Computed values

At the r²SCAN level, ScPd3Be in Pm-3m shows a magnetization M of 0.00 μB per atom.
At the r2SCAN+rVV10 level, RbCdBr3 in Pnma shows a magnetization M of 0.00 μB per atom.
At the r²SCAN level, KRh2B2 in I4/mmm shows a magnetization M of 0.00 μB per atom.
At the r²SCAN level, delta-Y2S3 shows a magnetization M of 0.00 μB per atom.
At the r2SCAN+rVV10 level, PtNbNBr4 in P4 shows a magnetization M of 0.00 μB per atom.
According to r²SCAN, LiMgGa4 in P-6m2 has a magnetization M of 0.00 μB per atom.
According to r2SCAN+D4, Se in P-3m1 has a magnetization M of 0.00 μB per atom.
According to r²SCAN, PbCu2Sn3S8 in R-3m has a magnetization M of 0.00 μB per atom.
According to r²SCAN, Pd5Cu2In in P4/mmm has a magnetization M of 0.00 μB per atom.
At the r2SCAN+rVV10 level, MgSnS3 in R-3 shows a magnetization M of 0.00 μB per atom.
According to r²SCAN, NiAs-type IrSn in P63/mmc has a magnetization M of 0.00 μB per atom.
According to optB86b-vdW, BaRuP in P4/nmm has a magnetization M of 0.00 μB per atom.
At the r2SCAN+rVV10 level, LaCu5PO in P4/nmm shows a magnetization M of 0.00 μB per atom.
According to r2SCAN+rVV10, TlPbSF in R3m has a magnetization M of 0.00 μB per atom.
According to r²SCAN, cristobalite-type PON in I2_12_12_1 has a magnetization M of 0.00 μB per atom.
According to optB86b-vdW, NH3F8 in R3m has a magnetization M of 0.00 μB per atom.